Computed values

Zn₂Ge (space group Fm-3m, cubic) by DFT (PBEsol) -> formation energy 0.09 eV per atom